According to HISS, an As dangling bond with two Ga and one Al back bonds near the interface between Al2O3 and As-terminated GaAs(001) (1.0 Å into the GaAs from interface 2, the lower As-terminated (001) face of GaAs against Al2O3, total charge +1, reaction: among the atoms of As-H, a step that breaks As-H and forms As-H and As-As) (remark: one path at one site in one model; the atom ends bonded to another, not bare; not checked against measurements) has an energy of the final state relative to the neutral passivated site alone and a hole at the valence edge of GaAs of -0.72 eV.